| compound | system | method | remark | result |
|---|---|---|---|---|
| amorphous Al2O3 on (-201) β-Ga2O3 | O atom (bonded to 3 Al at 1.74 to 1.93 Å; 2.8 Å from the defect's centre; 3.5 Å into the amorphous Al2O3 from the interface) at an O vacancy (charge 0; 5.4 Å into the amorphous Al2O3 from the interface) in a stack | r2SCAN ΔSCF on HSE06 geometries | atoms' shifts narrowly missed their lab check; one small model of the interface; the glass has partly ordered | core-level O 1s binding-energy shift (relative to the same atom without the defect) -0.26 eV |
| Ta on Zr's site in free-standing monolayer 1T-ZrS2 | - | rev-vdW-DF2 | - | most stable charge with Fermi level in mid gap 1 e |